Simulation summary

Within r2SCAN+rVV10, a 3-atom tin cluster adsorbed on the α-cristobalite SiO2(101) surface bearing 2.4 trimethylsiloxy and 2.4 OH groups per nm² (lowest form found, unreacted with the surface) (remark: this method missed its lab check; an atom lies within the surface; may include a change of the surface itself; includes the cost of raising sunken adatoms to the surface) is found to have a −E_form per atom of the adsorbed cluster, relative to isolated adatoms (positive = stable) of 1.31 eV and an energy required to detach a single atom from the cluster onto the bare surface as an isolated adatom of 2.16 eV.
Within rev-vdW-DF2, a 2-atom W cluster on bare hexagonal La2O3(0001) (lowest form found, unreacted with the surface) (remark: the same calculation in r2SCAN+rVV10 missed its lab check) is found to have a −E_form per atom of the adsorbed cluster, relative to isolated adatoms (positive = stable) of 1.55 eV, an energy required to detach a single atom from the cluster onto the bare surface as an isolated adatom of 3.10 eV, an E/atom above the bulk metal of 4.30 eV and an Eb/n relative to isolated gas-phase atoms (positive = bound) of 4.43 eV.